Simulation summary

Zr2Al (I4/mcm), under -0.8% of biaxial strain in the (001) plane
functional: GGA-PBEsol
D(E) averaged from about 0.4 eV below to about 0.4 eV above EF: 1.075 states/eV per atom

ordered CdSe₀.₄Te₀.₆ (Cm, monoclinic), neutral selenium antisite on the tellurium site (site 2 of 3), calculated in a cell of 30 atoms
functional: GGA-PBEsol
average displacement of first-nearest-neighbor atoms away from the defect site: -0.133 angstrom
max. displacement of host atoms: 0.138 angstrom

Co₃NiSi₈ (Pm3̄m, cubic), neutral nickel antisite on the silicon site, calculated in a cell of 24 atoms
functional: GGA-PBE
D(E) averaged from about 0.4 eV below to about 0.4 eV above EF: 0.409 states/eV per atom

3C-AlN, cadmium substitutional on aluminum, substitution level 1/27
functional: GGA-PBEsol
total spin moment per cell: 1 μ_B
maximum site-projected spin moment: 0.066 μ_B

CoNiSi₄ (R3̄m, rhombohedral), (112̄0)-oriented surface, 3.8 Å thick film
functional: GGA-PBEsol
E_vac − EF: 4.74 eV

ordered Cs₀.₅K₀.₅HF₂ (I422, tetragonal), (100)-oriented surface, 14.8 Å thick film
functional: PBE+D3(BJ)
remark: doubtful: the cells may differ in a second way, such as a distortion that only some of them made, so their differences needn't come from the stated change
E_vac − E_CBM: 1.06 eV

HfVO₄ (P2₁, monoclinic), (001)-oriented surface, 9.9 Å thick film
functional: r²SCAN
magnetic moment: 0.17 Bohr magnetons per atom

TiSiC2 (P63mc), (11-20) surface, 8.1 Å film
functional: GGA-PBEsol
calculated energy gap: 0.57 eV